Simulation summary

## NbB4 [P63/mmc, No. 194]
HSE06 results
density of electronic states g(E) within roughly 0.2 eV on either side of the Fermi level: 0.203 states/eV per atom

## MgB2GeO6 [R-3, No. 148]
MACE-MPA-0 (machine-learned potential) results
remark: without LO-TO splitting
ω_max(Γ): 1203 cm-1